Simulation summary

- Nb8Ni3Ru [#12], biaxial ε_∥ = -2%, (001) plane: PBEsol calculated band gap 0.00 eV
- YNi2Zn3 [P6/mmm]: SevenNet-l3i5 (machine-learned potential) lowest optical phonon at the zone centre (negative if imaginary) 66.12 cm⁻¹